Task: estimate the r2SCAN result for a Zn atom (bonded to 4 O at 1.92 to 2.01 Å) in amorphous In-Ga-Zn oxide (In:Ga:Zn = 5:1:6) (defect-free, quenched sample 1) (remark: such values missed their lab check; a learned potential made the glass).
Answer: nuclear quadrupole coupling constant C_Q of ⁶⁷Zn 16.9 MHz and quadrupolar asymmetry parameter ηQ 0.35

Q: What does HSE06 give for interstitial W in rutile SnO2 (P42/mnm) (remark: a lower state may be missing; spin-orbit coupling matters here, and is left out; less sure for a partly filled d or f shell; the host's gap may be too narrow; this method missed its lab check)?
A: The (4+/3+) thermodynamic transition level above the valence band edge is 2.10 eV and the (4+/3+) thermodynamic transition level below the conduction band edge is 0.76 eV.

Task: estimate the TASK on r2SCAN+rVV10 geometries result for a wurtzite-phase AlN (0001) layer between two grounded Ru (0001) contacts (12 cation planes thick, hcp Ru strained to fit the film, abrupt single-domain model) (remark: not checked against measurements; sensitive to the k-mesh).
Answer: out-of-plane E-field in the film (negative if depolarizing) 0.5 MV/cm

Task: estimate the r2SCAN result for Ba-doped polar orthorhombic HfO₂ (Pca2₁) with Ba on 6.25% of cation sites and charge-compensating vacancies on 3.12% of O sites (stress-free, one quasi-random Hf30Ba2O62 cell) (remark: not checked against measurements).
Answer: Hill average of the bulk modulus, KH 185 GPa and Hill average of the shear modulus, μH 99 GPa